According to PBEsol at r2SCAN's lattice, the complex formed by the aluminum vacancy and a silicon-on-aluminum substitution in alpha-Al<sub>2</sub>O<sub>3</sub> (R-3c) (C3-symmetric defect with net charge +1) (remark: the ground state's spin is unsure) has a mean distance from Si to 3 O neighbours (for the defect's Si) of 1.780 Å.
At the RPBE at r2SCAN's lattice level, Si on Hf's site next to Si on Hf's site in HfZrO4 (Pc) (polar orthorhombic phase, Hf and Zr in alternate (001) planes, charge 0, C1 symmetry) shows a mean distance from Si to 3 O neighbours (for the defect's Si with the shorter distance to its nearest O, 96-site cell, one k-point) of 1.737 Å and a mean distance from Si to 3 O neighbours (for the defect's Si with the longer distance to its nearest O, 96-site cell, one k-point) of 1.756 Å.